Computed values

Q: What does DFT (PBEsol) give for FeRh₂Al₃ (P4/mmm, tetragonal)?
A: The compression modulus is 207 GPa.

Q: What does HSE06 hybrid DFT give for Pt substituting for Ir (6-fold site) in La3Ir7Pd2 (C2/m) (1 in 21)?
A: The D(E) averaged from about 0.4 eV below to about 0.4 eV above EF is 0.534 states/eV per atom.

Task: estimate the DFT (PBEsol) result for the point defect V_Se (q = 0) in CaYSeS (R3m, rhombohedral) (28-atom cell, from the pure elements).
Answer: E_f 4.28 eV

Q: What does DFT (PBEsol) give for the (10-10) surface of Au₅CuSn₆ (P-31m, trigonal) (19.3 Å film)?
A: The workfunction is 4.52 eV.

Task: estimate the r2SCAN+rVV10 result for the point defect V_Zr (q = 0) (4-fold site) in Zr₃PbO₈ (I-42m, tetragonal) (24-atom cell).
Answer: computed largest gap near EF 0.964 eV and computed electronic gap between occupied and empty levels 0.964 eV

Task: estimate the DFT (PBEsol) result for the (100) surface of TiFe₂Co₅ (I4/mmm, tetragonal) (5.8 Å film) (remark: doubtful).
Answer: workfunction 4.80 eV

Q: What does DFT-LDA give for a (001)-cut slab of LaIrGe (about 10 Å thick (on the ordered crystal's own axes))?
A: The workfunction is 3.73 eV.

Q: What does r2SCAN+D3(BJ)+SOC give for the point defect V_Al (q = 0) in MgY₂Al (P4/mmm, tetragonal) (32-atom cell)?
A: The D(E) averaged from about 0.4 eV below to about 0.4 eV above EF is 0.747 states/eV per atom.